Calculated properties

MnScInS4 (space group Imma, orthorhombic), temperature: 300 K | r2SCAN | a-axis lattice thermal conductivity of a single 100 nm grain 2.4 W/m-K | b-axis lattice thermal conductivity of a single 100 nm grain 3.0 W/m-K | κ_L ∥ c (within one 100 nm grain) 2.4 W/m-K